| Compound | Space group | Method | Result |
|---|---|---|---|
| CsK3S2 | P-4m2 | r2SCAN+rVV10 | ⟨V_Bader⟩(Cs) 39.3 Å^3; ⟨V_Bader⟩(K) 24.1 Å^3; ⟨V_Bader⟩(S) 46.1 Å^3 |
| BaCuAs2O7 | P21/c | r2SCAN meta-GGA | m*_DOS (electrons) 19 m_0; effective density of states in the conduction band at 300 K 2.2e+21 per cm³; energy separation to the next conduction band of the same spin 0.00 eV; mh 18 m_0; hole DOS mass mdh 12 m_0; effective density of states for holes at T = 300 K 1e+21 per cm³ |
| MgMnN₂ | No. 166 | r2SCAN meta-GGA | net magnetization 0.00 μB/atom |
| LiGdSe2 | R-3m | r2SCAN meta-GGA | in-plane (ab) hole effective mass 2.0 m_0; effective mass of holes in the c direction 0.39 m_0 |